Computed values

Tl4SiGeS10 (space group P1)
functional: r²SCAN
E_f: -0.27 eV atom⁻¹

V2ZrCo3 (space group P4/mmm)
functional: HSE06
remark: doubtful: it includes the strain energy of another functional's geometry
E_f: -0.17 eV atom⁻¹

RhCu3Al6 (space group P3m1)
functional: PBEsol
E_f: -0.41 eV atom⁻¹

WNbO4 (space group Cmmm)
functional: HSE06
remark: doubtful: it includes the strain energy of another functional's geometry
E_f: -2.19 eV atom⁻¹

Cu3Mn2 (space group I4/mmm)
functional: r²SCAN
remark: not the ground state
E_f: -0.03 eV atom⁻¹

Cu3PtRh3 (space group R3m)
functional: SevenNet-l3i5 (machine-learned potential)
E_f: 0.02 eV atom⁻¹

Mg6S5Te (space group C2)
functional: PBEsol
E_f: -1.30 eV atom⁻¹

CoIrSi (space group P4/nmm)
functional: LDA
E_f: -0.45 eV atom⁻¹

Al2Ga2PSb3 (space group C2)
functional: TM
E_f: -0.13 eV atom⁻¹

Sc2FeAl4Ge2 (space group I4/mmm)
functional: PBEsol
E_f: -0.58 eV atom⁻¹

BiAu2Pt2Ba2AsP2 (space group P4mm)
functional: r²SCAN
E_f: -0.79 eV atom⁻¹

In2MoSbO8 (space group Cmmm)
functional: PBEsol
E_f: -1.72 eV atom⁻¹

InBiCl6 (space group R-3)
functional: WC
remark: doubtful: it includes the strain energy of another functional's geometry
E_f: -1.04 eV atom⁻¹

AuPt3 (space group Cmmm)
functional: RPA@r2SCAN
E_f: 0.04 eV atom⁻¹

SnHg2SiAs4 (space group I-42m)
functional: PBEsol
E_f: 0.03 eV atom⁻¹

MgMoIr2 (space group P4/mmm)
functional: PET-MAD-S 1.6 (machine-learned potential)
E_f: -0.31 eV atom⁻¹